Calculated properties

Within HSE06+MBD-FI (on r²SCAN+rVV10's structures), BeReON2H in Pm (scheme: MBD-FI, parts: layers) is found to have an exfoliation energy at the HSE06+MBD-FI level of 89.5 meV/Å^2. Within HSE06+MBD-FI (on r²SCAN+rVV10's structures), trigonal arsenic telluride in No. 163 (scheme: MBD-FI, parts: layers) is found to have an exfoliation energy at the HSE06+MBD-FI level of 13.1 meV/Å^2. Within HSE06+MBD-FI (on r²SCAN+D4's structures, with its gain from restacking), rhombohedral Ta4Se9 in No. 160 (scheme: MBD-FI, parts: layers) is found to have an exfoliation energy at the HSE06+MBD-FI level of 15.7 meV/Å^2. Within HSE06+MBD-FI (on r²SCAN+rVV10's structures), trigonal Li2Ge(OH)6 in No. 147 (scheme: MBD-FI, parts: layers) (remark: unreliable with an alkali metal) is found to have an exfoliation energy at the HSE06+MBD-FI level of 62.1 meV/Å^2. Within HSE06+MBD-FI (on r²SCAN+D4's structures), CdF2·2H2O in I-4m2 (scheme: MBD-FI, parts: layers) is found to have an exfoliation energy at the HSE06+MBD-FI level of 94.0 meV/Å^2. monoclinic Zr(CO3)(OH)2 in No. 4 (scheme: MBD-FI, parts: layers) was studied in HSE06+MBD-FI (on r²SCAN+rVV10's structures), where its exfoliation energy at the HSE06+MBD-FI level equals 87.8 meV/Å^2. monoclinic manganese(II) hexafluoroarsenate in No. 4 (scheme: MBD-FI, parts: layers) was studied in HSE06+MBD-FI (on r²SCAN+U+rVV10's structures), where its exfoliation energy at the HSE06+MBD-FI level equals 6.6 meV/Å^2. monoclinic Ni(HNO3)(NO3)2 in No. 7 (scheme: MBD-FI, parts: layers) was studied in HSE06+MBD-FI (on r²SCAN+U+rVV10's structures), where its exfoliation energy at the HSE06+MBD-FI level equals 5.4 meV/Å^2.